DFT results

| Formula | Space group | Case | Method | Result | observed |
|---|---|---|---|---|---|
| Ga2ScBN4 | R3m, rhombohedral | in the unit cell of ScAl2BN4 | rev-vdW-DF2 | calculated smallest direct gap 2.636 eV | - |
| Ni2PdRhSi2 | P4mm, tetragonal | - | BEEF-vdW | volume 13 Å³/atom | - |
| ecandrewsite (TiZnO3) | - | R-3 ordered phase, 25% dissimilar pairs | DD-RSH-CAM | calculated band gap 6.0 eV | TiZnO3 (R-3): band gap 3.1 eV |
| ordered Sr0.5Ca0.5S0.5Se0.5 | R3m, rhombohedral | - | LDA+U | calculated band gap 1.9 eV | - |
| PbGaZn4Ag2Ba2 | C2, monoclinic | - | PBEsol | density of states within about 0.2 eV of the Fermi level 0.476 states/eV per atom | - |
| Co2Pt2PdNi | P4mm | - | MACE-MPA-0 (machine-learned potential) | lowest optical phonon at the zone centre (negative if imaginary) 70.54 cm⁻¹ | - |
| RhRuP | F-43m, cubic | - | PBEsol | volume 14 Å³/atom | - |
| Ti2P2O9 | P21/c, monoclinic | [010] axis strained uniaxially by +0.8% | HSE06 | longest distance from Ti to its first shell of neighbours 1.973 Å | - |
| Cu2BeSiS4 | I-4, tetragonal | - | LDA | volume 16 Å³/atom | - |
| FeBa3Sb2O6 | P-3m1, trigonal | - | HSE03 | largest spin moment on one atom 3.633 μB | - |
| ordered Cs0.5Rb0.5MgSb0.5P0.5 | P-3m1, trigonal | - | PET-OMat-S (machine-learned potential) | shear modulus (Hill average) 14.18 GPa; Young's modulus (Hill average) 35.01 GPa; elastic constant C11 60.47 GPa; elastic constant C12 23.86 GPa; elastic constant C13 6.01 GPa; elastic constant C33 27.53 GPa | - |
| ZnCaSi | P63/mmc, hexagonal | ε_biax = -2.25% in the (0001) plane | r2SCAN | strain normal to the (0001) plane 2.024 % | - |
| ordered RbTa0.5Nb0.5O3 | Imm2, orthorhombic | shear strain of +3.38% between the [010] and [100] directions | PBEsol | energy relative to the unstrained cell 4.861 meV/atom; shear stress 3.474 GPa | - |
| Ag3Cu3Ga2 | Pmmm | - | r2SCAN | volume 15 Å³/atom | - |
| WZr2Si2 | P4/mbm, tetragonal | - | LDA | calculated band gap 0.0 eV | - |
| CoRuMo | Amm2, orthorhombic | - | MACE-MPA-0 (machine-learned potential) | lowest optical phonon at the zone centre (negative if imaginary) 93.24 cm⁻¹ | - |
| ZnCu2Ag6 | Fmmm, orthorhombic | - | HSE06 | density of states within about 0.2 eV of the Fermi level 0.243 states/eV per atom | - |
| C2N2Te3 | Pnma, orthorhombic | - | r2SCAN | calculated band gap 1.7 eV | - |
| Ag5ZrMg4 | P4/mmm, tetragonal | ε_biax = -1% in the (110) plane | LDA | density of states within about 0.2 eV of the Fermi level 0.479 states/eV per atom | - |
| Ga2Au2Sr | P4/nmm, tetragonal | - | BEEF-vdW | density of states within about 0.2 eV of the Fermi level 0.439 states/eV per atom | - |
| ordered Sr0.5Ca0.5Pt3Ga2 | P6/mmm, hexagonal | - | r2SCAN-L | formation energy -0.9 eV/atom | - |
| ScTaMo4 | C2/m | - | PBEsol | volume 16 Å³/atom | - |
| Zn4Co3 | R-3m, rhombohedral | - | r2SCAN+rVV10 | spin polarisation near the Fermi level -52.80 %; largest spin moment on one atom 2.053 μB | - |
| AlW3 | P4/mmm, tetragonal | - | r2SCAN | formation energy 0.1 eV/atom | - |